r2SCAN meta-GGA run on Zn at the Σ13 (510)[001] symmetric tilt grain boundary in bcc Mo, substituting for Mo 3.0 Å from the boundary plane, one solute atom per 0.76 nm² (remark: this method missed its lab check) finished: segregation energy from a substitutional site in bulk Mo (negative if bound) = -0.08 eV